First-principles data

We ran LAK on r²SCAN geometries on an O atom (bonded to 2 In, 1 Ga and 1 Zn; 3.15 Å from the defect) at an O vacancy holding two H (charge +2; as one H on metal and a hydroxyl; the missing O was bonded to 2 In and 1 Ga; nearest metals Ga at 1.8 Å, In at 2.4 Å, Zn at 2.9 Å, In at 3.0 Å and In at 3.7 Å) in a-InGaZnO4 model prepared by cooling at 270 K/ps (remark: such values missed their lab check; a learned potential made the glass; the sign means little, as η is near 1) and found that its quadrupole coupling C_Q of ¹⁷O is -2.13 MHz.
When the fcc Cu(111) / 7 atomic planes of N-terminated rock-salt TiN(111) / hcp Ru(0001) junction (listed from the bottom up, matched at 13:9:12 surface cells, strained by up to 2.5%, each crystal's close-packed rows turned from the last one's by 14° then 30°) is calculated with r2SCAN (remark: an idealized interface), the interlayer spacing (between the TiN and the upper Ru) is 1.67 Å, the shortest N-Ru distance (between the TiN and the upper Ru) is 1.96 Å and the shortest Ti-Ru distance (between the TiN and the upper Ru) is 2.84 Å.
When a free-standing 0.49 nm thick (100) film of PtAl in P213 (4 atomic layers, both faces Al/Pt-terminated and cut 0.92 Å above the next Al/Pt layer, 300 K, current along the more conductive in-plane <100> axis, by projection on atomic spheres) is calculated with r2SCAN, the share of the ballistic conductance (layer 1 from the top, Al/Pt) is 25.9 %, the share of the ballistic conductance (layer 2 from the top, Al/Pt) is 24.1 %, the share of the ballistic conductance (layer 3 from the top, Al/Pt) is 23.7 % and the share of the ballistic conductance (layer 4 from the top, Al/Pt) is 26.4 %.
We ran HSE06 on Fe on Zr's site in monoclinic ZrO2 in P21/c (charge 0, spin 2, about C1 symmetry, nucleus: Zr with 7 O at 2.04 to 2.27 Å, 3.15 Å from the atom with the most spin) (remark: hardly checked against measurements for such a metal; the ground state is unsure; the isotropic part is numerically unsure by about 3 MHz; the isotropic part lacks core polarization) and found that its isotropic ⁹¹Zr hyperfine coupling a is -3.73 MHz.
We ran PBEsol on migration of the Sn interstitial in diamond cubic silicon in Fd-3m, no. 227 (path: the lowest for long-range travel, charge +2) and found that its migration barrier is 1.05 eV.
We ran PBEsol ΔSCF on r²SCAN+rVV10 geometries on an O atom (in C2H4O; bonded to C, and to Si of the surface; accepting an H bond from N) of reacted MeCHO (turned into C2H6NO (with NH2 from the slab, on Si)) on β-Si3N4(0001) with 6.0 NH2 and 6.0 NH per nm² (coverage 0.67 per nm²) (remark: not checked against measurements; other products may be lower) and found that its core-level O 1s binding-energy shift (relative to O bonded to C in gaseous MeCHO) is -3.14 eV.
We ran ωB97M-V//ωB97X-D3(BJ) on the gas-phase ion-pair formation e⁻ + SnHMe3 → SnMe3⁺ + H⁻ + e⁻ (remark: not checked against measurements) and found that its thermochemical threshold energy at 0 K is 8.79 eV.
When B_i in baddeleyite-type hafnium oxide (charge 0, spin 1/2, about C1 symmetry, nucleus: B with 2 O at 1.48 to 1.50 Å and 3 Hf at 2.36 to 2.74 Å, part of the defect and with the most spin) is calculated with HSE06 (remark: this charge is never the stable one; in a test radical the isotropic part was over 25% off the all-electron value), the isotropic ¹¹B hyperfine coupling a is 92.4 MHz and the axial ¹¹B hyperfine coupling b (A∥ = a + 2b) is 26.9 MHz.
We ran rev-vdW-DF2 on the Mo(C2H4)Br3* fragmentation step giving MoBr3* + C2H4* on an Mo(110) slab (remark: a lower path, on which other bonds change too, may exist; a reactant or product has no intact minimum; further bonds break past the saddle) and found that its Mo-C distance in the transition state (breaking bond) is 2.75 Å, its magnitude of the transition state's imaginary frequency (rigid slab) is 71 cm-1, its net Bader charge on the adsorbate in the transition state is -1.85 e and its zero-point correction to the forward barrier is -0.01 eV.
We ran transition-state theory on optB88-vdW//r²SCAN+rVV10 on (cyclopentadienyl)tris(dimethylamido)hafnium adsorbed on W(110), with half a layer of O in threefold hollows (2×1) (1.13 nm² cell, gas at 10 Pa) (remark: not checked against measurements; crowded by its periodic images) and found that its log10 of the equilibrium fractional coverage by the intact molecule, ignoring reactions (250 °C) is -4.9.
When the transition state of the gas-phase ligand exchange MoH2Cp2 + Zn(C2H5)2 → MoH(C2H5)Cp2 + ZnH(C2H5) (singlet path) is calculated with ωB97X-D3(BJ), the Zn-H distance (forming bond) is 1.91 Å and the Zn-H Mayer bond order (forming bond) is 0.24.
When the reaction SiH4* → SiH3* + H* on Rh(111) precovered with 7.0 Cl per nm² (1.01 nm² cell) is calculated with harmonic transition-state theory on RPBE//rev-vdW-DF2 (remark: an adsorbed state may be short-lived; it may split as it lands), the log10 of the forward rate constant in s⁻¹ (200 °C) is 12.4, the log10 of the forward rate constant in s⁻¹ (300 °C) is 12.5 and the log10 of the forward rate constant in s⁻¹ (400 °C) is 12.5.
We ran RPBE ΔSCF on r²SCAN+rVV10 geometries on an O atom (bonded to Ru, and to 2 Ru of the surface) of intact adsorbed RuO4 on Ru(0001), with a quarter layer of O in hcp hollows (2×2) (coverage 0.99 per nm²) (remark: its lab check passed, but had no case like this; partly dissociated, with a bond stretched by over 18%; at best metastable, as a reacted form is lower) and found that its core-level O 1s binding energy (from the Fermi level, calibrated to one measured line) is 530.02 eV.
We ran HSE06 on Cu_i in α-quartz silica (charge 0, spin 1/2, about C2 symmetry, nucleus: O with 2 Si at 1.61 to 1.62 Å, 3.01 Å from the atom with the most spin, mean of 2 alike) (remark: this charge is never the stable one) and found that its net p spin on the atom (in its PAW sphere) is 0.001 electrons.
When gaseous MoH3 (name: molybdenum trihydride) is calculated with ωB97M-V//ωB97X-D3(BJ), the change in the cation's energy on relaxing from the neutral's geometry (the cation is rearranged) is -1.44 eV and the change in the anion's energy on relaxing from the neutral's geometry is -0.63 eV.
We ran rev-vdW-DF2 on gaseous Cu(C14H28N3OS)2 (C14H28N3OS has SMILES CC(C)N(C(=O)N=C([S-])N(C(C)C)C(C)C)C(C)C) (from the crystal with space group P-1, 1 formula unit per primitive cell) and found that its dipole moment is 0.00 D, its mean Cu-O bond length is 1.941 Å and its mean Cu-S bond length is 2.271 Å.
We ran r²SCAN-D4/SMD//B3LYP-D4 with 12 explicit outer waters on the aqueous half-reaction [MoOF5(OH)]²⁻ + H⁺ + e⁻ ⇌ [MoOF5]²⁻ + H2O (remark: the method's mean absolute error on like measurements is 0.30 V) and found that its standard reduction potential vs SHE is 0.96 V.
When HCl adsorbed on Mo/N-terminated β-Mo2N(001) is calculated with RPBE//rev-vdW-DF2 (remark: the same calculation in rev-vdW-DF2 missed its lab check; some starts fell apart, so it may be short-lived), the adsorption energy (negative if bound) is 0.04 eV.
We ran r²SCAN-D4//ωB97X-D3(BJ) on the polar dissociation of an isolated InCl2(NSi2H6) molecule to InCl(NSi2H6)⁺ and Cl⁻ by electron impact (remark: not checked against measurements) and found that its thermochemical threshold energy at 0 K is 7.64 eV.
When an O_S-Cl_S pair in 2H-molybdenum disulfide in P63/mmc, no. 194 (2H polytype, at the measured lattice, charge +1, atom: O with 3 Mo at 2.05 Å, part of the defect) is calculated with r2SCAN, the Bader charge of O (ground state) is -1.05 e.
When PbMgLi2 in Fm-3m, no. 225 (r2SCAN structure) is calculated with PBEsol + Boltzmann transport with a constant mean free path (remark: the same calculation in r2SCAN missed its lab check; the mean Hall coefficient's sign depends on the scattering that is assumed), the ordinary weak-field Hall coefficient at 295 K (negative if electron-like) is 0.479 ×10⁻¹⁰ m³/C.
When TiCl4 on a free-standing graphene monolayer (coverage 0.77 per nm², intact) is calculated with r²SCAN+rVV10, the net Bader charge on the adsorbate is -0.05 e and the work function change on adsorption is 0.54 eV.
We ran RPBE//rev-vdW-DF2 on splitting of chemisorbed SiHCl3 into adsorbed SiCl3 and a hydrogen adatom on Si-terminated CoSi2(111) and found that its energy of the transition state relative to the gas-phase reactant is 0.95 eV.
We ran r²SCAN-D4//ωB97X-D3(BJ) on the gas-phase silylation Nb(CH3)3Cl2 + SiH4 → Nb(SiH3)(CH3)3Cl + HCl (remark: not checked against measurements) and found that its reaction enthalpy at 298 K is 166.3 kJ/mol.
When the L12 Al3Sc(111) / MnP-type NiSi(010) junction (listed from the bottom up, strained by up to 1.9%, each crystal's close-packed rows turned from the last one's by 14°) is calculated with r²SCAN + Landauer transport (remark: this method missed its lab check on sharp joins of pure metals; an idealized interface), the specific resistance is 1.78 fΩ m², the mean electron reflection probability (incident from the lower Al3Sc) is 49.4 %, the mean electron reflection probability (incident from the upper NiSi) is 49.8 % and the Landauer conductance per area is 0.2790 ×10¹⁵ S/m².
We ran harmonic transition-state theory on RPBE//rev-vdW-DF2 on cleavage of CHNH2* into NH2* and CH* on PtSi(011) terminated by Si (axis convention b < a < c) and found that its log10 of the forward rate constant in s⁻¹ (200 °C) is -1.1, its log10 of the forward rate constant in s⁻¹ (300 °C) is 1.2 and its log10 of the forward rate constant in s⁻¹ (400 °C) is 2.9.
When SiBr4 adsorbate on a bare germanium (100) substrate, p(2×2) buckled-dimer surface (coverage 0.78 per nm², intact) is calculated with r²SCAN+rVV10 (remark: at best metastable, as a reacted form is lower in r2SCAN+rVV10), the shortest nonbonded distance from adsorbate Br to surface Ge is 3.15 Å and the largest change in Br-Si bond length on adsorption is 0.026 Å.
When the dissociation of an isolated HfF2 molecule into HfF and F⁻ upon capture of a free electron is calculated with PBE0-D3(BJ)//ωB97X-D3(BJ) (remark: not checked against measurements; the spin-orbit correction may lower a closed shell slightly too much), the thermochemical threshold energy at 0 K is 3.36 eV.
When an O atom (bonded to 3 In; 3.99 Å from the defect) at an O vacancy holding one H (charge +1; as H on metal; the missing O was bonded to 3 In and 1 Ga; nearest metals Ga at 1.9 Å, In at 2.2 Å, In at 2.4 Å, In at 2.5 Å and Ga at 3.4 Å) in amorphous In-Ga-Zn oxide (In:Ga:Zn = 2:1:2) is calculated with LAK on r²SCAN geometries (remark: such values missed their lab check; a learned potential made the glass), the quadrupole coupling C_Q of ¹⁷O is 5.98 MHz.
We ran ωB97M-V//ωB97X-D3(BJ) on gaseous SeH(NH2) (name: amidohydridoselenium) and found that its Se 4p share of the orbital emptied by vertical ionization is 96 % and its root-mean-square radius of the orbital emptied by vertical ionization is 1.4 Å.
When Cu_Si in ordered Ge0.25Si0.75 in P-4m2, no. 115 (an ordered alloy, on the 2g site with 2 Si + 2 Ge neighbours at a mean 2.38 Å) is calculated with HSE06 (remark: less sure for a partly filled d or f shell; a charge may not be stable; this method missed its lab check), the transition level above valence band (-1/-2) is 0.83 eV and the transition level below conduction band (-1/-2) is 0.10 eV.
We ran HSE06 on CsCl-type HgLi in Pm-3m, no. 221 (r2SCAN structure) and found that its mean Fermi velocity is 14.2 ×10⁵ m/s.